{"formula": "inward diffusion of F at the Si-terminated tetragonal WSi2(112) surface", "case": "the most weakly bound atom of an adsorbed layer of 4.8 F atoms/nm² (4 per cell), with the others left on the surface, from its most stable site on the surface to that up to 2.15 Å deep", "xc": "r2SCAN+rVV10 on rescaled rev-vdW-DF2 geometries", "remark": "not checked against measurements; the saddle leads to a state with another adatom moved", "overall barrier (without zero-point energy) [eV]": 5.29}
{"formula": "outward O diffusion at ScSi(010) (Sc-terminated)", "case": "axes c < a < b, 1.7 O atoms/nm², from its most stable site 2.15 to 4.3 Å deep to that up to 2.15 Å deep", "xc": "RPBE on rescaled rev-vdW-DF2 geometries", "remark": "not checked against measurements; run without spin, though it may be magnetic", "overall barrier (without zero-point energy) [eV]": 1.04}